DFT results

Rh3YSiB (P-6m2) | r2SCAN meta-GGA | atomic volume: 14.6 A^3/atom
Mo3Ag2O10 (C2/m) | r2SCAN meta-GGA | atomic volume: 15.4 A^3/atom
Pd2MgLaP2 (P-3m1) | r2SCAN meta-GGA | atomic volume: 18.4 A^3/atom
Ta2Ni3Ir3 (Pmmm) | r2SCAN meta-GGA | atomic volume: 13.5 A^3/atom
Na4Ge2S5 (P-1) | r2SCAN meta-GGA | atomic volume: 22.2 A^3/atom
MgV4O4(PO4)4 (P-1) | r2SCAN+U | atomic volume: 11.2 A^3/atom
PuPbBr6 (C2/m) | r2SCAN+rVV10 | atomic volume: 35.3 A^3/atom
C12H10O4PbS2 (C2/c) | r2SCAN+rVV10 | atomic volume: 11.0 A^3/atom
Ca2La3Bi3 (P63/mcm) | r2SCAN+rVV10 | atomic volume: 33.0 A^3/atom
Pd2Rh2Sr3Sb4 (P-3m1) | r2SCAN+rVV10 | atomic volume: 25.9 A^3/atom
Na3CaB2O6 (P-3m1) | r2SCAN meta-GGA | atomic volume: 12.8 A^3/atom
Ga2Au5La (Immm) | r2SCAN meta-GGA | atomic volume: 20.1 A^3/atom